Calculated properties

Ba5Mn2Te2F10 (R-3m) by r²SCAN => largest atomic moment 4.25 μB, magnetisation 0.00 T, lead of parallel spins over the best other order -268 meV per magnetic atom
Sc5Be3B12 (P-6m2) by GGA-PBE => volume 9 Å³ per atom
trigonal PbThF6 (No. 150) by r²SCAN => formation energy -3.7 eV per atom
Na3YbF6 (P-31c) by r²SCAN => net magnetic moment 0.1 μB per atom